* aqueous reaction Si(CH3)2(OCH2CH3)(CH2OC(O)(C(CH3)(=CH2))) + H2O → Si(OH)(CH3)2(CH2OC(O)(C(CH3)(=CH2))) + CH3CH2OH, undissociated molecules at 1 mol/L in pure water, no explicit solvent: PBE0-D3(BJ)/SMD//B3LYP-D4 (remark: checked against only a few measurements) free-energy change ΔG from reactants to products at 25 °C -10.9 kJ mol⁻¹